Computed values

Formula	Space group	System	Theory	Remark	Result	measured
pyrochlore In2Ir2O7	-	(1 1 1) surface	DFT (r2SCAN)	on the second side of (111), with the saddle 0.22 eV below the gas	r²SCAN barrier height E_b for dissociative chemisorption of gaseous H2 0 eV	-
Co3Ga4(PO4)6	P-1, no. 2	-	r2SCAN+U	-	mass per unit volume 4.28 g/cm3; energy above the convex hull of competing phases 9 meV atom⁻¹	-
defect chalcopyrite CdGa2S4	I-4, no. 82	-	hybrid DFT (HSE06)	-	computed minimum vertical gap between the valence and conduction bands 3.26 eV; computed band gap including spin-orbit coupling 3.24 eV; mass per unit volume 3.90 g/cm3; energy above the convex hull of competing phases -30 meV atom⁻¹	smallest direct gap = 3.25 eV (thiogallate, 300 K, forbidden transition, optical), band gap = 3.44 eV (single crystal, photoelectric measurements), density = 4.03 g/cm³ (defect chalcopyrite)
Mg3Ga2Se6	R3, no. 146	-	DFT (r2SCAN)	-	formation energy per atom -1.1 eV per atom	-
CuIn8(PF6)7F6	P1, no. 1	-	hybrid DFT (HSE06)	-	computed minimum vertical gap between the valence and conduction bands 3.76 eV	-
MgAuZn	Cmcm, no. 63	-	a learned potential, on slabs that it relaxed and DFT didn't	-	⟨γ⟩_Wulff (MLIP-relaxed slabs, not DFT-relaxed) 1.16 J/m^2; fractional contribution of the dominant facet family to the Wulff surface area, using MLFF-relaxed rather than DFT-relaxed slabs 30 %; flatness of the equilibrium crystal shape from slabs relaxed with a machine-learning potential rather than DFT 1.177; elongation of the Wulff polyhedron based on surface slabs relaxed by a machine-learned force field instead of DFT 1.06; Wulff particle sphericity Ψ (surface slabs relaxed by a machine-learning force field, not DFT) 0.96	-
MgBeSn2As4	I-4	-	hybrid DFT (HSE06)	-	computed minimum vertical gap between the valence and conduction bands 1.27 eV; computed band gap including spin-orbit coupling 1.15 eV	-
Au8Sc7VS16	C2/m	-	r2SCANh	-	magnetic moment per atom 0.0 μB/atom	-
LaMg2Ni9	R-3m, no. 166	-	DFT (r2SCAN)	-	largest local moment 0.45 μB; magnetization 0.23 T; Fermi-level spin polarization magnitude 50 %; energy of the lowest non-ferromagnetic order relative to the ferromagnetic state 12 meV per magnetic atom	-
RbTmBr4	C2/c	-	r2SCAN+rVV10	4f moments left out	magnetic moment per atom 0.0 μB/atom	-
Th4Ru7Sb6	Im-3m, no. 229	-	r2SCAN+rVV10	-	mass per unit volume 11.35 g/cm3; energy above the convex hull of competing phases -46 meV atom⁻¹; cohesive energy per atom 5.92 eV per atom; D(E_F) 0.35 per eV per atom	-
Sr2NiMoO6	I4/m	-	r2SCAN+U	-	ΔG(*OH) 0.54 eV; O₂ evolution overvoltage 1.14 V; free energy change from *OH to *O 2.37 eV	-
Mg2Sn2As3P	C2, no. 5	-	DFT (r2SCAN)	-	shear modulus G 26 GPa; Young's modulus 68 GPa	-
Cu2HgSnTe2Se2	C2, no. 5	-	r2SCAN+rVV10	-	volume per atom 27 A^3/atom	-
Al4Se3	Pnnm, no. 58	-	r2SCAN+rVV10	-	formation energy per atom -0.5 eV per atom	-
Hf2Cr2C3	C2/m, no. 12	-	DFT (r2SCAN)	-	shear modulus G 146 GPa; Young's modulus 349 GPa	-